First-principles data

Formula	Symmetry	Method	Result
SnGe2Si2	Cm	HSE06	calculated electronic band gap 0.59 eV
AgPd5	P4/mmm, no. 123	RPA@r2SCAN	formation energy per atom -0.04 eV/atom
Si5C	Imm2, no. 44	r2SCAN-L	electronic density of states near the Fermi level (within about 0.4 eV) 0.047 states/eV per atom
NbOBr2I	C2/m	HSE06+D3(BJ)	direction-averaged hole mass m_h (harmonic mean) 1.263 mₑ
Al4NiGe	P4/mmm, no. 123	HSE06	calculated electronic band gap 0.00 eV
Pt3PdTi4Ge4	P-43m, no. 215	PET-OMat-S (machine-learned potential)	formation energy per atom -0.81 eV/atom
HgGa3Ni2Co2	Fmmm, no. 69	MACE-MPA-0 (machine-learned potential)	volume 13.2 Å^3/atom
Zr3S4Te2	P-3m1, no. 164	LDA	formation energy per atom -1.41 eV/atom